Calculated properties

| Crystal | Symmetry | Case | Functional | Remark | Result |
|---|---|---|---|---|---|
| gas-phase EI fragmentation pathway ZrFCl + e⁻ → ZrF + Cl⁺ + 2e⁻ | - | - | r2SCAN-D4//ωB97X-D3(BJ) | not checked against measurements; a ground state's spin is unsure | thermochemical threshold energy at 0 K 18.38 eV |
| HCO(ads) on CO-precovered Rh(111) with a CO areal density of 9.9 × 10^14 cm⁻² | - | in-plane cell area 1.01 nm² | r2SCAN+rVV10//rev-vdW-DF2 | the same calculation in rev-vdW-DF2 missed its lab check on clean surfaces; the slab's lower magnetic state isn't used | formation energy (against CH4(g), H2O(g) and H2(g)) 1.63 eV |
| non-crystalline In-Zn oxide of metal composition In:Zn = 1:1 | - | In atom (bonded to 5 O and 1 H; to 5 O without the defect; 1.98 Å from the defect) at an O vacancy holding two H (charge 0; as two H on metals; the missing O was bonded to 3 In and 1 Zn; nearest metals Zn at 1.9 Å, In at 2.1 Å, In at 2.2 Å, In at 2.7 Å and Zn at 3.2 Å) | r2SCAN | not checked against measurements; a learned potential made the glass; with the core hole its sign may differ | initial-state In 1s binding-energy shift (relative to its element's mean in the defect-free film) 0.32 eV; initial-state In 1s binding-energy shift (relative to the same atom without the defect) 0.01 eV |
| self-trapped holes (a peroxide at charge +2) in amorphous InGaZnO4 of low density (4.75 g/cm³) | - | mean over sites at the top of the valence band, Fermi level at the conduction band minimum, against the perfect film | DD-PBE0 | a learned potential made the glass; not checked against measurements, and a related check on crystals missed | formation energy (charge +2) 5.12 eV |
| amorphous SiO2 with 4.1 OH per nm² | - | reaction O-H* + SiH3(NiPr2) → O-SiH2(NiPr2)* + H2 (first ligand exchange), 1.45 nm² cell | r2SCAN+rVV10 | one patch of a glass that a learned potential made; charges from the smooth valence density | Bader charge of the reacting O atom at the transition state -1.51 e; Bader charge of the reacting Si atom at the transition state 2.74 e |
| c-In2O3 | - | (Ga_In + H_i) complex, charge +1, C1 symmetry, local vibrational mode: the 3rd highest of 4, a bend or wag of H across its bond to O | PBEsol at r2SCAN's lattice | - | harmonic wavenumber 914 cm-1 |
| host Al-O bond close to the interface of an amorphous Al2O3 film on amorphous InGaZn4O7 | - | 1.3 Å into the amorphous Al2O3 from interface 2, total charge 0, reaction: among the atoms of Al-O + HF, a step that breaks Ga-O, In-O, Zn-F, Zn-O, O-Al, O-H, Al-O and Al-O and forms In-O, Zn-O, O-Al, O-H, O-Al, Al-O, Al-F and Al-F | HSE06 + transition-state theory with a kT/h prefactor | one path at one site in one model; a more direct path may be much lower; more than one step, with one saddle converged; not checked against measurements | log10 of the zero-point-corrected forward rate per second (at 125 °C) -8.4; log10 of the zero-point-corrected forward rate per second (at 400 °C) 0.6; log10 of the zero-point-corrected reverse rate per second (at 125 °C) -3.0; log10 of the zero-point-corrected reverse rate per second (at 400 °C) 3.7 |
| Si22C22O33H66 model of organosilicate glass (SiCOH) with a methyl-to-silicon ratio of 1 | - | reaction Si-O + HBr → Si-Br + H-O of one molecule with one Si-O bond, at one 1.64 Å bond picked for a low transition state, with the attacked Si bonded to O at 1.62, O at 1.64, O at 1.65 and C at 1.84 Å, and the leaving O to 2 Si at an angle of 127° to the bond | r2SCAN+rVV10 | barely checked against measurements; the glass is a bond-switching model; probably about 0.2 eV too low, to judge by coupled cluster on molecules | transition-state energy (relative to the free gas and the empty glass) 0.77 eV; activation barrier (from the molecule's lowest state beside the bond) 1.26 eV |
| the gas-phase dissociation AlMe(NH2)⁻ → AlMe + NH2⁻ | - | - | ωB97M-V//ωB97X-D3(BJ) | not checked against measurements | dissociation energy at 0 K 3.16 eV |
| NiSi | Pnma | structure type MnP, b < a < c, shear plane (010), shear direction [001], all other σij = 0 | r2SCAN | - | strain energy (at 12.2% shear strain) 56.2 meV/atom; strain energy (at 14% shear strain) 67.3 meV/atom |
| IrAl | Pm-3m | free-standing 1.12 nm thick (111) film, thickness 13 atomic layers, two Al-terminated surfaces, T = 300 K, I ∥ [10-1] | r2SCAN | not checked against measurements | ballistic conductance per width 7.62 G₀/nm; ballistic conductance per cross-sectional area 0.526 ×10¹⁵ S/m²; ratio to the bulk's ballistic conductance per area 1.72; ratio to the bulk's conductivity (at the same constant relaxation time) 1.33 |
| In-Ga-Zn oxide (amorphous, 2:1:1 metal atomic ratio) | - | Zn atom (bonded to 4 O; 3.40 Å from the defect) at interstitial H (charge -1; as a hydroxyl; nearest metals In at 2.6 Å, In at 2.6 Å, Ga at 2.6 Å, In at 3.0 Å and In at 3.1 Å) | LAK on r2SCAN geometries | such values missed their lab check; a learned potential made the glass; it may ionize in a larger cell; metals trap two of the electrons, and in HSE06 such forms are almost never as stable as charge +1; includes a lasting rearrangement of the glass | quadrupole coupling C_Q of ⁶⁷Zn 18.6 MHz |
| In-Ga-Zn oxide (amorphous, 2:1:3 metal atomic ratio) | - | O atom (bonded to 1 In, 1 Ga and 1 Zn; 3.91 Å from the defect) at interstitial H (charge -1; as a hydroxyl; nearest metals Zn at 2.5 Å, Zn at 2.5 Å, Zn at 2.6 Å, In at 2.7 Å and In at 2.7 Å) | LAK on r2SCAN geometries | such values missed their lab check; a learned potential made the glass; metals trap two of the electrons, and in HSE06 such forms are almost never as stable as charge +1; includes a lasting rearrangement of the glass | quadrupole coupling C_Q of ¹⁷O 4.60 MHz |
| beta-Si3N4 | - | As_N center, Wyckoff position 6h, coordinated by 3 Si at 1.74 Å on average | r2SCAN with HSE06 band edges | the host's gap may be too narrow | transition level above valence band (+2/0) 1.03 eV; transition level below conduction band (+2/0) 4.74 eV; transition level above valence band (0/-2) 5.01 eV; transition level below conduction band (0/-2) 0.76 eV |
| bromellite (BeO) | - | Mo_i center | r2SCAN | the spin is unsure; a lower state may be missing | local moment on the Mo atom (charge +2, in its PAW sphere) 1.60 μB; local moment on the Mo atom (charge +1, in its PAW sphere) 0.82 μB |
| gas-phase dissociative electron attachment e⁻ + 1-C4H8 → C2H5 + C2H3⁻ | - | parent molecule: 1-butene | B2GP-PLYP-D3(BJ)//ωB97X-D3(BJ) | not checked against measurements | thermochemical threshold energy at 0 K 3.57 eV |
| the aqueous cleavage of the Si-N bond of Si(NH2)2F-NHSiH3 (a cluster model of silicon nitride) by F⁻ | - | 4 further explicit waters, etchant at 1 mol/L, associative path | ωB97M-V/SMD//B3LYP-D4 | this method missed its lab check; the change with temperature is unreliable; probably overstates the barrier, as another protonated group would leave first; ωB97M-V's Si-N barriers are far below those from measured etch rates | Gibbs energy barrier at 80 °C (largest rise from the reactants or any minimum reached first) 79.4 kJ/mol; log10 of the Eyring rate per bond in s⁻¹ (80 °C, 1 mol/L of etchant) 1.1 |
| cubic BAs | F-43m | interstitial N, charge +1, no free-carrier scattering, 1e20 defects/cm³ | r2SCAN + T-matrix and Boltzmann transport | this method missed its lab check on dopants that give free carriers; rough, as an atom is too loosely held to be harmonic | mean phonon-defect scattering rate (1.5 THz) 0.73 ns⁻¹; mean phonon-defect scattering rate (2 THz) 3.1 ns⁻¹; mean phonon-defect scattering rate (3 THz) 110 ns⁻¹; mean phonon-defect scattering rate (4 THz) 98 ns⁻¹; mean phonon-defect scattering rate (6 THz) 52 ns⁻¹; mean phonon-defect scattering rate (8 THz) 49 ns⁻¹ |
| (O2)_i in amorphous In–Ga–Zn–O (In:Ga:Zn = 1:3:2) | - | adjacent to a void, where the charge 0 state is a triplet O2 molecule with no metal bound to either O | HSE06 | a learned potential made the glass; not checked against measurements, and a related check on crystals missed; one site in one model | transition level below conduction band (0/-2) 0.49 eV; transition level below conduction band (0/-1) 0.64 eV; transition level below conduction band (-1/-2) 0.35 eV |
| free-standing monolayer WSe2 (2H) under 2% biaxial compression | - | - | r2SCAN+rVV10+SOC | such values missed their lab check | valence band maximum relative to the vacuum level -5.03 eV |
| clean (0001) surface of ruthenium | - | reaction C2H5O* → C2H4O + H* at a full inhibitor layer of ethanol (bound by EtOH → C2H5O* + ½ H2; 5.7 per nm²), A = 1.57 nm² per cell | transition-state theory on r2SCAN+rVV10 | this method missed its lab check on layers' densities and losses | Arrhenius activation energy of the forward reaction (250 °C) 0.49 eV; log10 of the prefactor of the forward reaction in s⁻¹ (250 °C) 13.0; log10 of the rate constant of the forward reaction in s⁻¹ (250 °C) 8.3; log10 of the reverse rate constant in s⁻¹ (250 °C) 7.2; Arrhenius activation energy of desorption of the gaseous product (250 °C) 1.27 eV; log10 of the prefactor of desorption of the gaseous product in s⁻¹ (250 °C) 18.4 |
| bare amorphous HfO2 | - | reaction Hf(OCH3)4* + 4 H* (on O) → Hf vacancy holding 4 H + Hf(OCH3)4(g) at a top Hf atom (originally bonded to 5 O), 1.19 nm² cell | ωB97M-V//r2SCAN+rVV10 | not checked against measurements; a state may be metastable; one patch of a glass that a learned potential made | desorption energy of the etch product 3.80 eV |
| free-standing rock-salt (Fm-3m) MgO(210) slab with 16 cation layers | - | before adsorption | one-shot HSE06 on r2SCAN+rVV10 orbitals and geometries | this method missed its lab check; the k-mesh can miss a band edge | ionisation energy (from the bulk band edge, mean of both faces) 6.39 eV |
| Zr_ad on Zr-terminated P6/mmm Zr4Al3(10-10) | - | most stable termination, unreconstructed | RPBE | the same calculation in r2SCAN missed its lab check on pure metals' adatoms; its lowest form is Zr on Al's site plus Al adatom; uses lower magnetic states in which it wasn't relaxed | migration barrier (along [001]) 1.30 eV; activation energy of diffusion, formation plus migration (along [001], stoichiometric crystal at 300 °C) 2.03 eV; migration barrier counted from the lowest metastable state on its path (along [001]) 1.18 eV; migration barrier (across [001]) 1.55 eV; activation energy of diffusion, formation plus migration (across [001], stoichiometric crystal at 300 °C) 2.28 eV; migration barrier counted from the lowest metastable state on its path (across [001]) 1.43 eV |